Simulation summary

intermetallic ScMg2Pt3 [P4/mmm, tetragonal] / r²SCAN / L* 84 / colour parameter a* -1 / CIELAB b* 7 / chroma C* 7
intermetallic Zr7Co3 [P6_3mc, hexagonal] / r²SCAN / density of electronic states at ε_F 0.87 per eV per atom